crystal & space group & theory & V/N [Å³ per atom] \\
\hline
Ni$_{3}$Ag$_{2}$IrCu$_{9}$ & Cm, monoclinic & PET-OMat-S (machine-learned potential) & 12.7 \\
Au$_{4}$In$_{3}$Sn$_{3}$Sb$_{2}$ & R3m, rhombohedral & PBEsol & 24.5 \\